Computed values

the gas-phase dissociative ionization e⁻ + MoCpH(CO)3 → MoCpH(CO)2 + CO⁺ + 2 e⁻ was studied in B2GP-PLYP-D3(BJ)//ωB97X-D3(BJ) (remark: not checked against measurements; a ground state's spin is unsure), where its thermochemical threshold energy at 0 K equals 16.37 eV. Within PBE0-D3(BJ)//ωB97X-D3(BJ), dissociative electron capture by gaseous BOF to give BO⁻ and atomic fluorine (remark: not checked against measurements) is found to have a thermochemical threshold energy at 0 K of 4.39 eV. Within PBE0-D3(BJ)//ωB97X-D3(BJ), dissociative electron ionisation of an isolated SnH$_{3}$(NiPr$_{2}$) molecule into SnH$_{3}$⁺, neutral NiPr$_{2}$ and 2 outgoing electrons (remark: not checked against measurements) is found to have a thermochemical threshold energy at 0 K of 9.99 eV. Within PBE0-D3(BJ)//ωB97X-D3(BJ), the gas-phase dissociative electron attachment e⁻ + HfCl2(NMe2) → HfCl(NMe2)⁻ + Cl (remark: not checked against measurements) is found to have a thermochemical threshold energy at 0 K of 4.70 eV. the gas-phase dissociative electron attachment e⁻ + FeCp(NH2) → FeCp + NH2⁻ was studied in ωB97M-V//ωB97X-D3(BJ) (remark: not checked against measurements; a ground state's spin is unsure), where its thermochemical threshold energy at 0 K equals 3.10 eV. the gas-phase dissociative electron attachment e⁻ + Si(tBu)Cl2 → SiCl2 + tBu⁻ was studied in ωB97M-V//ωB97X-D3(BJ) (remark: not checked against measurements), where its thermochemical threshold energy at 0 K equals 1.69 eV. the EI fragmentation GeH$_{3}$(SiH$_{3}$) + e⁻ → [SiH$_{3}$]⁺ + GeH$_{3}$ + 2e⁻ (gas phase) was studied in r2SCAN-D4//ωB97X-D3(BJ) (remark: not checked against measurements), where its thermochemical threshold energy at 0 K equals 11.27 eV. the gas-phase dissociative ionization e⁻ + CoCl2(PMe3) → CoCl2⁺ + PMe3 + 2 e⁻ was studied in ωB97M-V//ωB97X-D3(BJ) (remark: not checked against measurements), where its thermochemical threshold energy at 0 K equals 12.12 eV. Within r2SCAN-D4//ωB97X-D3(BJ), the gas-phase dissociative electron attachment e⁻ + HfMeF3 → HfMeF2 + F⁻ (remark: not checked against measurements) is found to have a thermochemical threshold energy at 0 K of 3.81 eV. Within ωB97M-V//ωB97X-D3(BJ), the gas-phase dissociative electron attachment e⁻ + CH2FCH=CH2 → allyl + F⁻ (parent molecule: 3-fluoropropene, allyl: allyl radical) (remark: not checked against measurements) is found to have a thermochemical threshold energy at 0 K of 0.83 eV. the EI fragmentation W(CO)(NO) + e⁻ → [NO]⁺ + W(CO) + 2e⁻ (gas phase) was studied in B2GP-PLYP-D3(BJ)//ωB97X-D3(BJ) (remark: not checked against measurements; spin-contaminated; a ground state's spin is unsure), where its thermochemical threshold energy at 0 K equals 12.88 eV. Within B2GP-PLYP-D3(BJ)//ωB97X-D3(BJ), the gas-phase dissociative electron attachment e⁻ + RuF2(CO)4 → RuF(CO)4 + F⁻ (remark: not checked against measurements) is found to have a thermochemical threshold energy at 0 K of 0.44 eV. the gas-phase ion-pair formation e⁻ + InHMe2 → InHMe⁺ + CH3⁻ + e⁻ was studied in PBE0-D3(BJ)//ωB97X-D3(BJ) (remark: not checked against measurements), where its thermochemical threshold energy at 0 K equals 8.92 eV. dissociative ionization of gaseous BrO$_{2}$ into BrO + O⁺ + 2 e⁻ by electron impact was studied in ωB97M-V//ωB97X-D3(BJ) (remark: not checked against measurements), where its thermochemical threshold energy at 0 K equals 15.69 eV. Within PBE0-D3(BJ)//ωB97X-D3(BJ), dissociative ionization of gaseous BFBr into BF + Br⁺ + 2 e⁻ by electron impact (remark: not checked against measurements) is found to have a thermochemical threshold energy at 0 K of 14.15 eV. the dissociative attachment process e + CuHCl → Cl⁻ + CuH in the gas phase was studied in ωB97M-V//ωB97X-D3(BJ) (remark: not checked against measurements), where its thermochemical threshold energy at 0 K equals -1.08 eV. Within PBE0-D3(BJ)//ωB97X-D3(BJ), the gas-phase dissociative electron attachment e⁻ + 1-C4H8 → CH3CHCHCH2⁻ + H (parent molecule: 1-butene) (remark: not checked against measurements) is found to have a thermochemical threshold energy at 0 K of 3.00 eV. Within B2GP-PLYP-D3(BJ)//ωB97X-D3(BJ), the gas-phase dissociative electron attachment e⁻ + Te(SiH3)Cl → TeCl + SiH3⁻ (remark: not checked against measurements) is found to have a thermochemical threshold energy at 0 K of 1.28 eV. the gas-phase dissociative ionization e⁻ + Al(MeCp)Me → Al(MeCp)⁺ + CH3 + 2 e⁻ was studied in ωB97M-V//ωB97X-D3(BJ) (remark: not checked against measurements), where its thermochemical threshold energy at 0 K equals 8.51 eV. Within B2GP-PLYP-D3(BJ)//ωB97X-D3(BJ), the gas-phase dissociative ionization e⁻ + SbMe2 → SbMe⁺ + CH3 + 2 e⁻ (remark: not checked against measurements) is found to have a thermochemical threshold energy at 0 K of 10.11 eV. the dipolar dissociation (DD) channel e⁻ + SiCl$_{3}$(SH) → Cl⁻ + [SiCl$_{2}$(SH)]⁺ + e⁻ (gas phase) was studied in CCSD(T)//ωB97X-D3(BJ) (remark: not checked against measurements), where its thermochemical threshold energy at 0 K equals 8.48 eV. Within B2GP-PLYP-D3(BJ)//ωB97X-D3(BJ), the gas-phase dissociative electron attachment e⁻ + FeCp → Fe⁻ + Cp (remark: not checked against measurements; a ground state's spin is unsure) is found to have a thermochemical threshold energy at 0 K of 2.39 eV. the gas-phase dissociative electron attachment e⁻ + SnMe2I2 → SnMeI2 + CH3⁻ was studied in CCSD(T)//ωB97X-D3(BJ) (remark: not checked against measurements), where its thermochemical threshold energy at 0 K equals 2.76 eV. Within CCSD(T)//ωB97X-D3(BJ), the gas-phase reaction e + GaO → Ga⁺ + O + 2e (remark: not checked against measurements) is found to have a thermochemical threshold energy at 0 K of 10.11 eV. the gas-phase dissociative electron attachment e⁻ + HfCp2(OH) → HfCp2⁻ + OH was studied in PBE0-D3(BJ)//ωB97X-D3(BJ) (remark: not checked against measurements), where its thermochemical threshold energy at 0 K equals 5.04 eV. Within B2GP-PLYP-D3(BJ)//ωB97X-D3(BJ), the gas-phase dissociative electron attachment e⁻ + HfCp(NH2)3 → Hf(NH2)3⁻ + Cp (remark: not checked against measurements) is found to have a thermochemical threshold energy at 0 K of 4.18 eV. Within PBE0-D3(BJ)//ωB97X-D3(BJ), the gas-phase ion-pair formation e⁻ + HNEt2 → CH3CH2NHCH2CH2⁺ (rearranged) + H⁻ + e⁻ (parent molecule: diethylamine) (remark: not checked against measurements) is found to have a thermochemical threshold energy at 0 K of 8.37 eV. the dissociative attachment process e + Si$_{2}$H$_{3}$ → H⁻ + SiHSiH in the gas phase (parent molecule: disilenyl radical) was studied in ωB97M-V//ωB97X-D3(BJ) (remark: not checked against measurements), where its thermochemical threshold energy at 0 K equals 1.26 eV. the gas-phase dissociative electron attachment e⁻ + ZnCl(OEt) → ZnCl⁻ + OEt was studied in ωB97M-V//ωB97X-D3(BJ) (remark: not checked against measurements; a structure keeps a stray imaginary mode), where its thermochemical threshold energy at 0 K equals 1.30 eV. dissociative ionization of gaseous SrH by electron impact to give Sr + H⁺ + 2 e⁻ was studied in B2GP-PLYP-D3(BJ)//ωB97X-D3(BJ) (remark: not checked against measurements), where its thermochemical threshold energy at 0 K equals 15.16 eV. Within ωB97M-V//ωB97X-D3(BJ), the gas-phase dissociative ionization e⁻ + (SiMe2OMe)2O → (CH3)2SiOSi(CH3)2OCH3 + OCH3⁺ (rearranged) + 2 e⁻ (parent molecule: 1,3-dimethoxytetramethyldisiloxane) (remark: not checked against measurements) is found to have a thermochemical threshold energy at 0 K of 12.44 eV. dissociative electron ionisation of an isolated SbH$_{2}$(SiH$_{3}$) molecule into SbH$_{2}$⁺, neutral SiH$_{3}$ and 2 outgoing electrons was studied in PBE0-D3(BJ)//ωB97X-D3(BJ) (remark: not checked against measurements), where its thermochemical threshold energy at 0 K equals 11.17 eV.